| compound | system | theory | remark | relaxation volume (charge -1, Fermi level at the valence band top) [Å³] | relaxation volume (charge -1, Fermi level at the conduction band bottom) [Å³] | slope of the formation energy with tensile biaxial strain in the (001) plane (charge -1, Fermi level at the valence band top) [meV/%] | slope of the formation energy with tensile strain under uniaxial stress along [100] (charge -1, Fermi level at the valence band top, minimum over orientations) [meV/%] | slope of the formation energy with tensile strain under uniaxial stress along [100] (charge -1, Fermi level at the valence band top, maximum over orientations) [meV/%] |
|---|---|---|---|---|---|---|---|---|
| α-quartz SiO2 | Ag incorporated on the Si sublattice (Ag_Si), most stable configuration of each charge state | r²SCAN | depends on the cell's size; not checked against measurements | 27.5 | 12.5 | -87 | -40 | -29 |